DFT results

Q: What does LAK give for hexagonal YPt2In intermetallic (space group P6_3/mmc) (structure optimized with r2SCAN)?
A: The ballistic conductance per unit area across the (0001) plane is 0.442 ×10¹⁵ S/m², the ballistic conductance per unit area across the (10-10) plane is 0.591 ×10¹⁵ S/m², the ballistic conductance per unit area across the (11-20) plane is 0.581 ×10¹⁵ S/m² and the ballistic conductance per unit area across the (10-11) plane is 0.580 ×10¹⁵ S/m².

Task: estimate the PBE0-D3(BJ)//ωB97X-D3(BJ) result for the gas-phase dissociation SrI → Sr + I (remark: not checked against measurements; the neutral has a lower form).
Answer: bond dissociation energy at 0 K 3.03 eV

Task: estimate the PBEsol (partly with r²SCAN force constants) + T-matrix and Boltzmann transport result for a magnesium-for-gallium substitution (Mg_Ga) in α-Ga2O3 (charge state -1, free-carrier scattering neglected, directionally averaged) (remark: the same calculation in r2SCAN missed its lab check on dopants that give free carriers; the defect's scattering is probably a little low).
Answer: κ_L at 300 K with 1 × 10¹⁷ defects/cm³ 15.3 W/m·K, κ_L at 300 K with 1 × 10¹⁸ defects/cm³ 15.2 W/m·K, phonon thermal conductivity at 300 K and a defect density of 1 × 10¹⁹ cm⁻³ 15.2 W/m·K, k_ph (300 K, defect conc. 1e20 cm⁻³) 14.8 W/m·K and κ_ph (T = 300 K, n_def = 1 × 10²¹ cm⁻³) 12.3 W/m·K

Task: estimate the transition-state theory on ωB97M(2)//PBE0-D3(BJ) result for the gas-phase reaction Ir(allyl)(chd) + NH3 → Ir(NH2)(chd) + propene (chd: 1,3-cyclohexadiene) (remark: not checked against measurements; the barrier from the reactants' complex may be much higher).
Answer: base-10 logarithm of the per-molecule reaction rate in s⁻¹ at 200 °C and p(co-reactant) = 100 Pa -5.9, base-10 logarithm of the per-molecule reaction rate in s⁻¹ at 300 °C and p(co-reactant) = 100 Pa -4.5 and base-10 logarithm of the per-molecule reaction rate in s⁻¹ at 400 °C and p(co-reactant) = 100 Pa -3.5

Q: What does transition-state theory on optB88-vdW//r²SCAN+rVV10 give for MoO2Cl2 adsorbed on a full inhibitor layer of trimethoxy(propyl)silane (bound by Si(nPr)(OMe)3 + H* → SiC5H13O2* + CH4O; 2.8 per nm²) on amorphous SiO2 with 4.1 OH/nm² (A = 1.45 nm² per cell) (remark: not checked against measurements; one patch of a glass that a learned potential made; the slab has a lower form; with estimated vibrations)?
A: The decadic logarithm of the molecular desorption rate constant in s⁻¹ at 250 °C is 12.9.

Task: estimate the ωB97M-V/SMD//B3LYP-D4 result for the first transition state for Si–Ge bond cleavage in Si(GeH3)(OH)2-GeH3 (SiGe cluster model) by HCl in water (3 further explicit waters, etchant at 1 mol/L, its parts already together, direct path with no adduct; at this point: Si-Cl forms and Si-Ge breaks).
Answer: Si–Ge(leaving group) Wiberg bond index 0.27, IAO partial charge of the central Si 1.26 e, intrinsic atomic orbital (IAO) charge of the departing germanium -0.30 e and bond order (Wiberg) of the nascent Si–Cl bond 0.73

Task: estimate the PBE0-D3(BJ)/SMD//B3LYP-D4 with no outer waters result for the aqueous conversion of [Ru(C6H6O7)(H2O)4]⁺ (octahedral, doublet, ligand bound by 1 alcohol O and 1 carboxyl O, protonated at carboxyl O ×2) to [Ru(C6H6O7)(H2O)3]⁺ (octahedral, doublet, ligand bound by 1 alcohol OH and 2 carboxyl O, protonated at carboxyl O and coordinated alcohol O) (balanced by liquid water; ligand, in any protonation state: citrate) (remark: not checked against measurements).
Answer: Gibbs energy change under standard-state conditions at 25 °C -5.4 kJ/mol

Q: What does B3LYP-D4/C-PCM give for the aqueous Ge(OH)3-OGeH3 + HF + H3O⁺ reaction (Ge–O cleavage, GeO2 cluster model) (with 3 extra water molecules treated explicitly, 1 mol L⁻¹ preassembled etchant, via an associative pathway) (remark: this method missed its lab check)?
A: The ΔG(lower → upper point) at T = 25 °C using the barrier-determining pair from ωB97M-V is 34.9 kJ/mol.

Q: What does r²SCAN give for an interstitial O2 molecule in amorphous In-Zn oxide (In:Zn = 5:1) (charge -2, as a peroxide ion, with O bonded to In at 2.34 Å, In at 2.37 Å, In at 2.38 Å, and O bonded to In at 2.23 Å) (remark: a learned potential made the glass)?
A: The length of the O-O bond is 1.488 Å, the highest harmonic LVM wavenumber of the defect in a rigid host is 843 cm^-1 and the avg. Bader charge per atom of that O is -0.72 e.

Task: estimate the r²SCAN result for an O atom (neighbours Zn at 1.94 Å (which has 4 O), Zn at 1.97 Å (5 O), Zn at 2.02 Å (4 O), In at 2.13 Å (4 O); 3.2 Å from the defect) at an O vacancy (charge +1; the missing O was bonded to 1 In, 1 Ga and 1 Zn; nearest metals In at 2.1 Å, Ga at 2.2 Å, Zn at 2.4 Å, Zn at 3.2 Å and Ga at 3.2 Å) in amorphous In-Ga-Zn-O (In:Ga:Zn = 1:3:6) (remark: a learned potential made the glass; it may ionize in a larger cell; this form is never the stable one in HSE06).
Answer: site-projected s spin magnetisation (PAW sphere) 0.005 electrons and l = 1 projected spin population in the atom's PAW augmentation sphere 0.034 electrons

Q: What does RPBE + transition-state theory with r²SCAN vibrations give for orthorhombic Rh2Si (rhodium silicide) (space group Pnma) (exactly stoichiometric) (remark: the same calculation in r2SCAN missed its lab check on diffusion in compounds; a lower path may exist)?
A: The E_a of the net-transport (non-tracer) diffusivity of Rh along a at 300 °C is 2.73 eV, the log₁₀ of the a-axis Rh diffusivity for net mass transport (not the tracer diffusivity) in cm²/s at 100 °C is -37.5, the log₁₀ of the a-axis Rh diffusivity for net mass transport (not the tracer diffusivity) in cm²/s at 300 °C is -24.6 and the log₁₀ of the a-axis Rh diffusivity for net mass transport (not the tracer diffusivity) in cm²/s at 400 °C is -21.1.

Task: estimate the transition-state theory on r²SCAN+rVV10 result for the reaction O-H* + Hf(NMe2)4 → O-Hf(NMe2)3* + HNMe2 (Hf(NMe2)4 = tetrakis(dimethylamido)hafnium) at a full inhibitor layer of (dimethylamino)trimethylsilane (bound by SiMe3(NMe2) + H* → SiC3H9* + C2H7N; 3.4 per nm²) on amorphous InGaZnO4 with 6.9 OH/nm² (1.16 nm² supercell, gas pressure 10 Pa) (remark: not checked against measurements; a surface atom is drawn up, over an unknown barrier; an unconfirmed saddle; one patch of a glass that a learned potential made; the slab has a lower form; with estimated vibrations).
Answer: Arrhenius activation energy of the surface reaction starting from the adsorbed state at 250 °C 2.38 eV, log₁₀ of the Arrhenius prefactor for the surface reaction starting from the adsorbed state, in s⁻¹, at 250 °C 9.6, log10(k/s⁻¹) from the adsorbed state at 250 °C -13.4, log k_b (base 10, backward reaction, s⁻¹) at 250 °C 3.9 and log10 of the reaction probability per surface collision at 250 °C -27.7

Task: estimate the rev-vdW-DF2 result for C2H2 on Al/Ir-terminated IrAl(110).
Answer: nearest-neighbour C_ads–Ir_surf distance 2.10 Å, nearest-neighbour C_ads–Al_surf distance 2.27 Å, d(C–H) in the adsorbate 1.10 Å and C–C bond length in the adsorbate 1.40 Å

Q: What does r²SCAN+rVV10 give for HfCl4 adsorbed on a full inhibitor layer of N,N-dimethylaniline (bound by PhNMe2 → C8H10N* + ½ H2; 2.0 per nm²) on clean (110) facet of W (A = 1.48 nm² per cell)?
A: The shortest distance from the molecule's Cl to the surface's W is 2.82 Å, the shortest distance from the molecule's Hf to an inhibitor's C is 2.23 Å, the vertical position of the precursor's Hf atom relative to the topmost non-hydrogen atom of the unperturbed layer, positive above is 0.9 Å and the net Bader charge of the adsorbed molecule is -0.29 e.

Q: What does r²SCAN-D4//ωB97X-D3(BJ) give for the gas-phase reaction SiCl(CH3)3 + Si(OH)(OSiH3)3 → Si(OH)(CH3)3 + SiCl(OSiH3)3 (second reactant: a molecular model of a lone silanol; surface modeled: silica) (remark: not checked against measurements; a lower saddle may exist)?
A: The ΔH‡ (298 K, singlet path, vs. separated reactants) is 96.0 kJ/mol.

Q: What does transition-state theory with Eckart tunneling on ωB97M-V//ωB97X-D3(BJ) give for the gas-phase silylation IrCl(CO)3 + SiH4 → Ir(SiH3)(CO)3 + HCl (remark: not checked against measurements)?
A: The log10 of the reaction efficiency k/k_coll at 100 °C in the high-pressure limit is -13.2, the log10 of the reaction efficiency k/k_coll at 200 °C in the high-pressure limit is -11.2, the log10 of the reaction efficiency k/k_coll at 300 °C in the high-pressure limit is -9.9 and the log10 of the reaction efficiency k/k_coll at 400 °C in the high-pressure limit is -9.0.

Task: estimate the r²SCAN+rVV10 result for a shorted parallel-plate capacitor made of (0001)-oriented WZ Al0.67Sc0.33N and (111)-oriented, zirconium-terminated ZrN electrodes (rock-salt ZrN strained to fit a film 8 cation layers thick, ordered alloy with the less common cation in zigzag chains, sharp interfaces, single domain, polarized toward the interface in question) (remark: not checked against measurements).
Answer: areal number density of film Sc to electrode Zr contacts 10.9 per nm², minimum d(Sc–Zr) across the interface (film Sc, electrode Zr) 3.20 Å and avg. contact length, film Sc to electrode Zr 3.20 Å

Q: What does scalar-relativistic Hartree-Fock give for an isolated pair of neutral Cl and V atoms (lowest electronic state found, head-on collision, by centre-of-mass energy) (remark: not checked against measurements)?
A: The turning-point distance for a collision energy of 1000 eV is 0.4697 Å and the turning-point distance for a collision energy of 3000 eV is 0.3082 Å.

Q: What does CCSD(T)//PBE0-D3(BJ) give for the gas-phase reaction V(NtBu)Cl3 → V(NtBu)Cl2 + Cl?
A: The bond dissociation enthalpy at 298 K is 342.7 kJ/mol.

Task: estimate the optB88-vdW//rev-vdW-DF2 result for the reaction Al(C2H5)2(Cp)* → Al(C2H5)(Cp)* + C2H5* on Al/Co-terminated CoAl(110) (remark: the same calculation in rev-vdW-DF2 missed its lab check; the program warned about an electronic state; the top lies below the separated reactants or products).
Answer: transition-state energy relative to the adsorbed reactant -0.01 eV and apparent activation barrier, referenced to the gas-phase reactant -2.82 eV

Q: What does B3LYP-D4/C-PCM give for cleavage by F⁻ in water of the Si–N bond of a corner SiH-NH unit in the silicon nitride cage cluster Si4(NH)6 with its remaining corners capped by H (with 3 extra explicit water molecules and 1 M etchant, via an associative route) (remark: this method missed its lab check; ωB97M-V's Si-N barriers are far below those from measured etch rates)?
A: The ΔG(lower → upper point) at T = 25 °C using the barrier-determining pair from ωB97M-V is 46.4 kJ/mol.

Q: What does r²SCAN-D4/SMD//B3LYP-D4 give for the Ti–O scission reaction between HF and a water-solvated titanium silicate cluster (Ti(OH)3-OSi(OH)3) (3 additional explicit water molecules, 1 M etchant, pathway in which the metal first binds the incoming group) (remark: this method missed its lab check; includes the metal's uptake of water; the metal may hold too few waters; forms with a further bridge, which can be much lower, were left out)?
A: The Gibbs free energy of the product complex relative to the separated reactants at 25 °C is -10.8 kJ/mol.

Q: What does harmonic transition-state theory on RPBE//rev-vdW-DF2 give for the reaction CHNH* → CNH* + H* on Si-terminated C49-TiSi2(021) (axes a < c < b)?
A: The log10 k_fwd (s⁻¹) at 200 °C is 4.9, the log10 k_fwd (s⁻¹) at 300 °C is 6.2, the log10 k_fwd (s⁻¹) at 400 °C is 7.2 and the log10 of the reverse reaction rate per site in s⁻¹ at unit coverages and 300 °C is 9.4.

Q: What does binary-encounter-Bethe (BEB) theory on Hartree-Fock orbitals with an ωB97M-V threshold give for gaseous Os(OH)4 (name: tetrahydroxoosmium) (remark: not checked against measurements; its ionization threshold is unsure; Hartree-Fock's electronic state may differ from DFT's; a ground state's spin is unsure)?
A: The electron-impact TICS at 10 eV is 0.0502 Å², the electron-impact TICS at 12 eV is 0.187 Å², the electron-impact TICS at 15 eV is 0.787 Å², the electron-impact TICS at 20 eV is 2.77 Å², the electron-impact TICS at 30 eV is 6.36 Å² and the electron-impact TICS at 50 eV is 9.82 Å².